Simulation summary

## MgGeP2(110)/Si3Ge(112) [diamond structure (110)]
r²SCAN+rVV10 results
remark: not checked against measurements
valence offset (film less substrate): -0.92 eV
conduction offset (film less substrate): 0.30 eV

## Cu2CdSiSe4(010)/Mg2Si(111)
r²SCAN+rVV10 with HSE06 band edges results
valence offset (film less substrate): -1.38 eV
conduction offset (film less substrate): -0.34 eV